First-principles data

r2SCAN+rVV10 predicts that one HF molecule on free-standing pristine hexagonal bilayer SiO2 (remark: r2SCAN+rVV10 missed its lab check on the few such cases measured) has an adsorption energy at the physisorption minimum (negative for binding) of -0.227 eV, a potential energy at the intrapore minimum (free-gas limit taken as zero) of -0.43 eV, a permeation barrier from the physisorbed state of 0.149 eV and a barrier from the energy minimum inside the pore to the highest point along the translocation pathway of 0.35 eV.
harmonic transition-state theory on rev-vdW-DF2 predicts that RhO* → Rh* + O* on Rh(111) (remark: this method missed its lab check on barriers) has a decadic logarithm of the forward rate coefficient in s⁻¹ at 200 °C of 11.6, a decadic logarithm of the forward rate coefficient in s⁻¹ at 300 °C of 11.8, a decadic logarithm of the forward rate coefficient in s⁻¹ at 400 °C of 12.0 and a base-10 logarithm of the per-site reverse rate constant in s⁻¹ at 300 °C and unit coverages of 9.5.
r2SCAN gives an O atom (bonded to 1 In and 2 Ga; 2.51 Å from the defect) (the higher in shift of 2 such) at interstitial H (charge -1; as H on metal; nearest metals Ga at 1.6 Å, In at 1.9 Å, Ga at 2.7 Å, In at 2.9 Å and Ga at 3.0 Å) in a-InGaO (In:Ga = 1:1) (remark: not checked against measurements; a learned potential made the glass; usually not the lowest form at this charge; without the cell's charged background, about 0.2 eV higher per unit of positive charge; with the core hole its sign may differ) an O 1s binding energy shift without final-state effects, relative to the O average in the defect-free film of -0.06 eV and a defect-induced initial-state shift in the O 1s binding energy of the same atom of -0.16 eV.
ωB97X-D3(BJ) predicts that gaseous MoCl5(SMe2)⁻ (triplet, anion of: pentachloro(dimethyl sulfide)molybdenum) has a Hirshfeld charge on Mo of 0.48 e, a lowest Cl Hirshfeld atomic charge of -0.36 e, a highest net charge on an individual chlorine atom from Hirshfeld population analysis of -0.27 e, a Hirshfeld charge on the dimethyl sulfide ligand of 0.08 e, a Hirshfeld ρs(Mo) of 1.62 and a min. Hirshfeld spin on one Cl atom of 0.04.
r2SCAN+rVV10 gives Ruddlesden-Popper Sr4Ti3O10 ((001) film clamped to the lattice of SrMoO3, space group Aea2, the ideal Ruddlesden-Popper cell's axes a ≤ b) (remark: not checked against measurements; the cell is polar, so this may be a frozen ferroelectric's response; its symmetry isn't settled) a polarization estimated from nominal ionic charges of 14.3 μC/cm².
ωB97X-D3(BJ) predicts that gaseous SnS⁻ (doublet, anion of: tin monosulfide) has a zero-point vibrational energy of 0.028 eV and a harmonic frequency ωe of 445 cm-1.
RPA@PBEsol//r2SCAN+rVV10 gives the reaction OH(surface) + HCl(g) → Cl(surface) + H2O(g) on hydroxylated α-Al2O3(0001), with 15.3 bridging OH per nm², after replacing 10.2 OH per nm² by Cl (1.37 nm² cell) (remark: not checked against measurements; a rebuilt layer, which a real surface needn't reach) a mean ΔE_rxn from zero up to this coverage of 0.41 eV.
LDA predicts that B-doped wurtzite Al0.75Sc0.25N with B on 8.33% of cation sites ((0001) film at +2% biaxial strain, one quasi-random Al32Sc12B4N48 cell) (remark: not checked against measurements) has a longitudinal sound velocity v33^D of 8.75 km/s.
ωB97M-V/C-PCM//B3LYP-D4 predicts that the aqueous oxidation of the Si-Si bond of Si(SiH3)(OH)2-SiH3 (a cluster model of silicon) by peracetic acid (3 further explicit waters, etchant at 1 mol/L, multistep oxidation) (remark: this method missed its lab check) has a G_rel of the reactant complex (RC) at 25 °C, with the infinitely separated reactants set to zero of 15.1 kJ mol⁻¹, a free energy of TS1 with respect to the isolated reactants at 25 °C (Si–O formation with 3 H transfers) of 86.0 kJ mol⁻¹, a ΔG(INT) vs. separated reactants (adduct, 25 °C) of 46.7 kJ mol⁻¹, a Gibbs energy of the second transition state relative to the separated reactants (2 Si-O bonds form, Si-Si breaks and O-O breaks, 25 °C) of 78.1 kJ/mol and a relative Gibbs energy of the post-reaction complex (25 °C, separated reactants as zero) of -534.4 kJ mol⁻¹.
r2SCAN ΔSCF on r2SCAN+rVV10 geometries predicts that a C atom (bonded to 2 H, N and C; one of 2 alike) of intact adsorbed HNEt2 on CoSi2(111) without adsorbates, its outer trilayer consisting of one Co plane between two Si planes (coverage 0.91 per nm²) (remark: not checked against measurements) has a core-level C 1s binding-energy shift (relative to C bonded to 2 H, N and C in gaseous HNEt2, after adding the adsorbate-free surface's work function) of -0.02 eV, an initial-state part of the C 1s shift (relative to C bonded to 2 H, N and C in gaseous HNEt2, after adding the adsorbate-free surface's work function) of 2.15 eV and a final-state (screening) part of the C 1s shift (relative to C bonded to 2 H, N and C in gaseous HNEt2, after adding the adsorbate-free surface's work function) of -2.17 eV.
rev-vdW-DF2 gives the elementary step Mo(NH)F6* → MoF6* + NH* on the Mo/N termination of β-Mo2N(001) (remark: this method puts whole depositions too far uphill) a reaction energy relative to isolated adsorbed species, without coadsorbate interactions of -1.09 eV.
r2SCAN gives the C_O–C_O pair in monoclinic zirconium(IV) oxide (charge -2, at a 4-fold site of O and a 3-fold site of O, C1 symmetry) a d(C–C) at the defect of 1.518 Å and a net spin magnetic moment of 0 μ_B.